Simulation summary

At the r²SCAN level, beryllium in P63/mmc (in shear on (10-10) along [-12-10], other stresses relaxed) shows a length of the most stretched Be–Be bond at 14% shear strain of 2.445 Å, a length of the most stretched Be–Be bond at 14.9% shear strain of 2.459 Å, a length of the most stretched Be–Be bond at 16.2% shear strain of 2.479 Å and a length of the most stretched Be–Be bond at 17.5% shear strain of 2.499 Å.